Computed values

HSE06@PBE predicts that an atomically thin sheet of ZrSnS₄ (-0.5% biaxial strain in its plane) has an electron affinity of 6.06 eV.
DFT-LDA gives PbSrHf₂O₆ (space group Fm-3m) (on the lattice of PbSrTi2O6) an average nearest-neighbour interatomic distance of 2.099 Å and a ⟨d⟩ from the Hf site to its 6 NNs of 1.938 Å.
DFT (PBE) predicts that SnSbCl (space group P3m1) has a mean Fermi velocity ⟨vF⟩ of 2.703 10⁵ m/s.
DFT (PBEsol) gives SiSn (space group Imm2) (-1% uniaxial strain along [100]) an average volume per atom of 26.7 Å3/atom.
DFT (PBEsol) gives MgCdSSe (space group R3m) an average volume per atom of 25.4 Å3/atom.
DFT (PBEsol) predicts that Li₂SrSnS₄ (space group I-42m) (at 2 GPa) has a hole effective mass (harmonic mean over directions) of 0.727 m_0.
DFT (PBEsol) gives PbSnSSe (space group R3m) (+2% biaxial strain in the (0001) plane) a lattice parameter a of 4.265 Å, a cell length c of 20.04 Å, a D_calc of 6.894 g/cm^3, an average nearest-neighbour interatomic distance of 2.941 Å, a shortest Pb–neighbor distance in the first coordination shell of 2.968 Å and a d_max from Pb to its first coordination shell of 3.047 Å.
MACE-MPA-0 (machine-learned potential) predicts that HfZrGe₂O₈ (space group Cm) (remark: without LO-TO splitting) has a highest optical phonon frequency at Γ of 775 1/cm.